Computed values

Compound  System  Theory  Remark  ¹¹⁵In NQCC (C_Q) [MHz]  η$_Q$
a-InGaZnO$_4$ (low density, 4.75 g/cc)  In atom (with a share of the trapped electrons; neighbours O at 2.04, 2.19, 2.32 and 2.40 Å; nearest metal In at 2.90 Å; 5.04 Å from the defect) at an O vacancy holding one H (charge -1; as H on metal; the missing O was bonded to 3 In; nearest metals In at 2.0 Å, In at 2.2 Å, In at 2.3 Å, Ga at 3.2 Å and Zn at 3.6 Å)  HSE06 on r2SCAN geometries  such values missed their lab check, which had only other elements; a learned potential made the glass; it may ionize in a larger cell; metals trap two of the electrons, and in HSE06 such forms are almost never as stable as charge +1  -407  0.69